Computed values

PET-OMAD-S (machine-learned potential) run on MoPt5 in P-62m finished: B_0 = 275 GPa
PBEsol run on HfTa2V3C6 in P4mm, No. 99 finished: frequency of the lowest Γ-point optical mode (negative values denote imaginary frequencies) = 83.92 1/cm